Simulation summary

Crystal & Symmetry & System & Theory & Result & measured \\
\hline
perovskite KO$_{3}$Ta & - & - & HSE06@PBE & calculated E$_{gap}$ 3.9 eV & band gap 3.5 eV (n-type) \\
hexagonal MoN & P6$_{3}$/mmc & (0001) plane strained biaxially by +2%, remaining dimensions unchanged & PBE+rVV10L & Fermi-level density of states 0.412 states/eV per atom; strain energy 19.35 meV per atom; mean in-plane stress σ$_{∥}$ (positive = tensile) 14.93 GPa & - \\
Pt2SiGe & Pmc21 & +0.75% uniaxial strain along [100] & PBE & maximum distance from Si to its first-shell neighbors 3.000 Å; mean lateral strain ε$_{lat}$ -0.278 % & - \\
tetragonal BaHf$_{2}$O$_{6}$Sr & P4/mmm & -2% [010] uniaxial strain & SevenNet-0 (machine-learned potential) & average volume per atom 14 Å³/atom & - \\